DFT results

Crystal; Space group; System; Method; Result
CsRbLa2O4; P-6m2, hexagonal; -1% uniaxial deformation along [1-100]; HSE06; "length of lattice vector a 3.716 Å; lattice parameter c 13.48 Å; crystal density 5.728 g/cm^3; average distance from each atom to its closest neighbor 2.599 Å; distance from oxygen to the closest atom in its first coordination shell 2.447 Å; distance from O to its farthest first-shell neighbor 2.464 Å"
SnGePb4; Cm, monoclinic; -; r2SCAN; "length of lattice vector a 15.71 Å; b lattice parameter 4.690 Å; lattice parameter c 6.730 Å; crystal density 7.563 g/cm^3; average distance from each atom to its closest neighbor 2.785 Å; β angle of the conventional unit cell 115.4 °"
La5ScSb6; C2/m, monoclinic; -; r2SCAN; "length of lattice vector a 7.910 Å; b lattice parameter 13.70 Å; lattice parameter c 7.915 Å; crystal density 6.039 g/cm^3; average distance from each atom to its closest neighbor 3.154 Å; β angle of the conventional unit cell 109.6 °"
W3TaB4; Amm2, orthorhombic; (100)-plane biaxial strain: +1%; r2SCAN; "length of lattice vector a 6.164 Å; b lattice parameter 3.227 Å; lattice parameter c 8.612 Å; crystal density 15.04 g/cm^3; average distance from each atom to its closest neighbor 2.096 Å; distance from tungsten to the closest atom in its first coordination shell 2.330 Å"
CaZn7O12; Im-3, cubic; -; r2SCAN; "length of lattice vector a 7.432 Å; crystal density 5.580 g/cm^3; average distance from each atom to its closest neighbor 1.955 Å; distance from zinc to the closest atom in its first coordination shell 1.897 Å; distance from Zn to its farthest first-shell neighbor 1.999 Å"
Sr2YBiO2Te3; Cm, monoclinic; (001)-plane biaxial strain: -2.4%; HSE06; "length of lattice vector a 13.98 Å; b lattice parameter 4.178 Å; lattice parameter c 9.698 Å; crystal density 6.062 g/cm^3; average distance from each atom to its closest neighbor 2.483 Å; distance from yttrium to the closest atom in its first coordination shell 2.028 Å"
WCoRu3; Cm, monoclinic; +1% uniaxial deformation along [001]; r2SCAN; "length of lattice vector a 8.465 Å; b lattice parameter 3.745 Å; lattice parameter c 6.019 Å; crystal density 13.47 g/cm^3; average distance from each atom to its closest neighbor 2.602 Å; distance from tungsten to the closest atom in its first coordination shell 2.594 Å"
Au2AgSn6; C2/m, monoclinic; -; r2SCAN; "length of lattice vector a 12.85 Å; b lattice parameter 4.214 Å; lattice parameter c 9.760 Å; crystal density 9.266 g/cm^3; average distance from each atom to its closest neighbor 2.858 Å; β angle of the conventional unit cell 124.6 °"
Mn2FeCo; Amm2; -1% biaxial strain in the (001) plane; r2SCAN; "length of lattice vector a 3.804 Å; b lattice parameter 2.398 Å; lattice parameter c 17.63 Å; crystal density 9.279 g/cm^3; average distance from each atom to its closest neighbor 2.334 Å; distance from cobalt to the closest atom in its first coordination shell 2.330 Å"
MoCu2; I4/mmm, tetragonal; -; r2SCAN; "length of lattice vector a 2.618 Å; lattice parameter c 11.25 Å; crystal density 9.606 g/cm^3; average distance from each atom to its closest neighbor 2.547 Å"
Cs4Rb4ZnHgBi4; C2/m, monoclinic; at 1 GPa; HSE06; "length of lattice vector a 21.13 Å; b lattice parameter 6.266 Å; lattice parameter c 10.87 Å; crystal density 4.631 g/cm^3; average distance from each atom to its closest neighbor 3.305 Å; distance from cesium to the closest atom in its first coordination shell 3.744 Å"
Nb11W; Immm, orthorhombic; at 10 GPa; r2SCAN; "length of lattice vector a 4.577 Å; b lattice parameter 9.140 Å; lattice parameter c 9.721 Å; crystal density 9.848 g/cm^3; average distance from each atom to its closest neighbor 2.780 Å; distance from tungsten to the closest atom in its first coordination shell 2.766 Å"